Computed values

A neutral Cu vacancy (site 3 of 4) in PtPd2Cu9 (P4/mmm) (48-atom cell) was studied in HSE06, where its density of states N(E) averaged over approximately EF ± 0.4 eV equals 0.246 states/eV per atom. Within HSE03, a neutral Ge vacancy defect (5-fold site) in Zn4AgCa2Ge3 (P-4m2) (30-atom simulation cell) is found to have a density of states N(E) averaged over approximately EF ± 0.4 eV of 0.219 states/eV per atom. Within HISS, a neutral Cu vacancy (site 1 of 2) in Cu3Sn (I4/mmm) (32-atom cell) is found to have a density of states N(E) averaged over approximately EF ± 0.4 eV of 0.182 states/eV per atom. Within r2SCAN+SOC, a neutral Si vacancy (site 1 of 3) in La2Rh3GaSi4 (P-4m2) (30-atom cell) is found to have a density of states N(E) averaged over approximately EF ± 0.4 eV of 0.520 states/eV per atom. Within optPBE-vdW, a neutral Sb vacancy in SrPtSb (P-6m2) (24-atom cell) is found to have a density of states N(E) averaged over approximately EF ± 0.4 eV of 0.537 states/eV per atom. AlCu4Zr (F-43m) was studied in MGGAC, where its density of states N(E) averaged over approximately EF ± 0.4 eV equals 0.523 states/eV per atom. Within HSE06, In3AgAu2Ca3 (P31m) is found to have a density of states N(E) averaged over approximately EF ± 0.4 eV of 0.424 states/eV per atom. Within HSE06, a neutral Ge vacancy (next to 5 Ge, 1 Hf, 1 Ti and 3 W) in HfTiWGe6 (P2) (36-atom cell) is found to have a density of states N(E) averaged over approximately EF ± 0.4 eV of 0.290 states/eV per atom. PdIn (Pm-3m) was studied in BEEF-vdW, where its density of states N(E) averaged over approximately EF ± 0.4 eV equals 0.391 states/eV per atom. Within optB88-vdW, an Ag dopant on a Cu site (next to 8 Al, 1 Cu and 5 Ir) in Al8Cu3Ni3Ir2 (P4mm) (sublattice concentration 1/6) is found to have a density of states N(E) averaged over approximately EF ± 0.4 eV of 0.341 states/eV per atom. Within r2SCAN+D3(BJ)-ATM, tetragonal IrV is found to have a density of states N(E) averaged over approximately EF ± 0.4 eV of 1.008 states/eV per atom. Within SOGGA11, an Ag dopant on a Si site (next to 3 Co and 6 Ti) in CoTiSi (P-62m) (sublattice concentration 1/9) (remark: doubtful: the average over energy may be far from the value at the Fermi level itself, and can even change the other way) is found to have a density of states N(E) averaged over approximately EF ± 0.4 eV of 0.762 states/eV per atom. A Mn dopant on a Ta site in Zn2PtTa (P4mm) (sublattice concentration 1/8) was studied in r2SCAN+rVV10, where its density of states N(E) averaged over approximately EF ± 0.4 eV equals 0.340 states/eV per atom, its electron spin polarization in an energy window around EF equals -0.91 %, its total spin moment per cell equals 2.751 μ_B and its maximum spin magnetic moment on a single atom equals 3.559 μ_B. Within HSE06, a neutral Ca vacancy defect (site 2 of 3) in InCa5 (P4/mmm) (24-atom simulation cell) is found to have a density of states N(E) averaged over approximately EF ± 0.4 eV of 0.733 states/eV per atom. Within PBEsol, a neutral In vacancy defect (site 1 of 4) in ordered InAs0.25Sb0.75 (P3m1) (32-atom simulation cell) is found to have a density of states N(E) averaged over approximately EF ± 0.4 eV of 0.334 states/eV per atom. An Au dopant on a Ni site (site 4 of 4) in Ni3Fe2Mn (P4/mmm) (16.7% Au doping) was studied in HSE06, where its density of states N(E) averaged over approximately EF ± 0.4 eV equals 0.436 states/eV per atom, its electron spin polarization in an energy window around EF equals -55.71 %, its total spin moment per cell equals 24.04 μ_B and its maximum spin magnetic moment on a single atom equals 4.004 μ_B. The neutral In self-interstitial in In6La5Sr (Immm) (24-atom simulation cell) was studied in PBEsol, where its density of states N(E) averaged over approximately EF ± 0.4 eV equals 0.762 states/eV per atom. A neutral Si vacancy (site 3 of 8) in Si8Ge5Sn3 (P1) (32-atom cell) was studied in PBEsol, where its density of states N(E) averaged over approximately EF ± 0.4 eV equals 0.187 states/eV per atom. TiZr4HfN6 (Pm) was studied in HSE06, where its density of states N(E) averaged over approximately EF ± 0.4 eV equals 0.294 states/eV per atom. Within HSE06, a neutral C vacancy defect (next to 4 Hf and 2 Zr) in Zr2Hf2C3 (P-1) (28-atom simulation cell) is found to have a density of states N(E) averaged over approximately EF ± 0.4 eV of 0.277 states/eV per atom. AuV12Si3 (Pmmm) was studied in r2SCAN, where its density of states N(E) averaged over approximately EF ± 0.4 eV equals 1.134 states/eV per atom. Within PBEsol, Mg3Y3RhAgZn (P-6) is found to have a density of states N(E) averaged over approximately EF ± 0.4 eV of 0.728 states/eV per atom. Within vdW-DF3-opt1, a neutral Sn-on-Ca antisite in Ca2CoSn8 (P4/mmm) (33-atom cell) is found to have a density of states N(E) averaged over approximately EF ± 0.4 eV of 0.462 states/eV per atom. Within SCAN+rVV10, neutral Xe at an interstitial site in ordered Hf0.5Zr0.5GeAs (P4mm) (24-atom simulation cell) is found to have a density of states N(E) averaged over approximately EF ± 0.4 eV of 0.291 states/eV per atom. InAg2Mg8 (Imm2) was studied in r2SCAN+D3(BJ), where its density of states N(E) averaged over approximately EF ± 0.4 eV equals 0.305 states/eV per atom. A neutral Pt vacancy (site 3 of 3) in Pt5Sn (C2/m) (36-atom cell) was studied in HSE06, where its density of states N(E) averaged over approximately EF ± 0.4 eV equals 0.551 states/eV per atom. Nb5TaC3 (R3) was studied in r2SCAN, where its density of states N(E) averaged over approximately EF ± 0.4 eV equals 0.370 states/eV per atom. Sn4AuNi (P4/mmm) was studied in HSE06, where its density of states N(E) averaged over approximately EF ± 0.4 eV equals 0.372 states/eV per atom. Within r2SCAN, a neutral Hf vacancy defect in Ga4V2Hf (I4/mmm) (28-atom simulation cell) is found to have a density of states N(E) averaged over approximately EF ± 0.4 eV of 0.470 states/eV per atom. An Al dopant on a Ge site in Mn2SrGe2 (I4/mmm) (sublattice concentration 1/10) was studied in r2SCAN, where its density of states N(E) averaged over approximately EF ± 0.4 eV equals 0.400 states/eV per atom, its electron spin polarization in an energy window around EF equals 5.31 %, its total spin moment per cell equals 38.79 μ_B and its maximum spin magnetic moment on a single atom equals 4.019 μ_B. SnInNi (F-43m) was studied in r2SCAN, where its density of states N(E) averaged over approximately EF ± 0.4 eV equals 0.395 states/eV per atom and its mixing energy relative to NiSn2 and NiIn2 in the Fm-3m structure equals -41.43 meV per atom. A neutral La antisite on the Ga site in GaIr3La2 (R-3m) (24-atom simulation cell) was studied in r2SCAN, where its density of states N(E) averaged over approximately EF ± 0.4 eV equals 0.554 states/eV per atom.